a WSe₂/CuBiP₂Se₆ heterostructure (monolayer on polar monolayer) (2×2 on 1×1 cells, the polar layer strained to fit) was studied in r2SCAN+rVV10 (remark: not checked against measurements), where its in-plane strain εxx = εyy of the CuBiP₂Se₆ layer equals 0.74 %, its magnitude of ΔV across a lone CuBiP₂Se₆ layer on this lattice equals 0.281 V and its in-plane strain εxx = εyy of the WSe₂ layer equals 0.00 %.